Calculated properties

Ta<sub>3</sub>MoSe<sub>8</sub> (space group Cm) / r2SCAN+D3(BJ) / length of lattice vector a 25.68 angstrom / unit-cell edge length b 3.417 angstrom / length of lattice vector c 5.936 angstrom / interaxial angle β in the conventional cell 94.39 degrees
NiCuAl<sub>2</sub> (space group P4/mmm), Ag on the Cu site (Ag<sub>Cu</sub>), doped with 25% silver / DFT (PBEsol) / length of lattice vector a 2.903 angstrom / length of lattice vector c 6.002 angstrom / mean dopant–neighbour distance over the 8 closest atoms 2.648 angstrom / relative change in mean atomic volume 3.054 %
RbLaTiO4 (space group I4mm), N substituting for O (5-fold site), 1 in 20 / DFT (PBEsol) / length of lattice vector a 3.689 angstrom / length of lattice vector c 16.73 angstrom / mean shortest interatomic distance from the doping site 1.836 angstrom / relative change in mean atomic volume 0.357 %
YLuF<sub>6</sub> (space group P2/m) / DFT (PBEsol) / length of lattice vector a 4.267 angstrom / unit-cell edge length b 3.861 angstrom / length of lattice vector c 6.688 angstrom
TiTaAl<sub>4</sub> (space group Amm2), Sn on the Al site (Sn<sub>Al</sub>) (site 4 of 4), 1 in every 24 substituted / DFT (PBEsol) / length of lattice vector a 3.978 angstrom / unit-cell edge length b 3.917 angstrom / length of lattice vector c 12.21 angstrom / mean dopant–neighbour distance over the 12 closest atoms 2.889 angstrom / relative change in mean atomic volume 1.174 %
ScSbSeTe<sub>2</sub> (space group Cm) / PBE+D3(BJ) / length of lattice vector a 13.84 angstrom / unit-cell edge length b 3.900 angstrom / length of lattice vector c 9.872 angstrom / ρ<sub>calc</sub> 6.253 g/cm3 / average nearest-neighbor distance 2.876 angstrom / interaxial angle β in the conventional cell 93.14 degrees
HfZr3Si4S4 (space group I4mm), As substituting for Si, 12.5% As / r2SCAN meta-GGA / length of lattice vector a 5.040 angstrom / length of lattice vector c 16.11 angstrom / mean dopant–neighbour distance over the 8 closest atoms 2.696 angstrom / relative change in mean atomic volume 0.512 %
Mg<sub>2</sub>H<sub>2</sub>O<sub>3</sub> (space group P-3m1) / r2SCAN+D3(BJ) / length of lattice vector a 3.034 angstrom / length of lattice vector c 7.215 angstrom